Calculated properties

## reaction [WO₂F₂(OH)₂]²⁻ + HF ⇌ [WO₂F₃(OH)]²⁻ + H₂O in aqueous solution
ωB97M-V/SMD//B3LYP-D4 with 12 explicit outer waters plus a DLPNO-CCSD(T) correction found without them results
remark: not checked against measurements, and ωB97M-V/SMD's mean absolute error on binding constants is 1.8 log units; a structure keeps a stray imaginary mode
log10 of the equilibrium constant at 25 °C: 1.8

## [Ti(OH)₄(H₂O)₂](aq) + CH₃O₃S⁻(aq) + H⁺(aq) ⇌ [Ti(CH₃O₃S)(OH)₃(H₂O)₂](aq) + H₂O, ligand, in any protonation state: methanesulfonate
ωB97M-V/SMD//B3LYP-D4 with 12 explicit outer waters plus a DLPNO-CCSD(T) correction found without them results
remark: not checked against measurements, and ωB97M-V/SMD's mean absolute error on binding constants is 1.8 log units
log10 of the equilibrium constant at 25 °C: 7.7

## complexation of [SnCl₂(OH)₂(H₂O)₂] by Cl⁻ in water that consumes H⁺ and yields [SnCl₃(OH)(H₂O)₂] plus H₂O
DLPNO-CCSD(T)/CBS//B3LYP-D4 plus ωB97M-V/SMD solvation with no outer waters and a literature proton hydration energy results
remark: not checked against measurements, and ωB97M-V/SMD's mean absolute error on binding constants is 8.1 log units
log10 of the equilibrium constant at 25 °C: 11.0

## aqueous ligand substitution [AsO₂(OH)₂]⁻ + H₂O₂ → [AsO₂(HO₂)(OH)]⁻ + H₂O, ligand, in any protonation state: peroxide
ωB97M-V/SMD//B3LYP-D4 with 12 explicit outer waters plus a DLPNO-CCSD(T) correction found without them results
remark: not checked against measurements, and ωB97M-V/SMD's mean absolute error on binding constants is 1.8 log units
log10 of the equilibrium constant at 25 °C: -2.5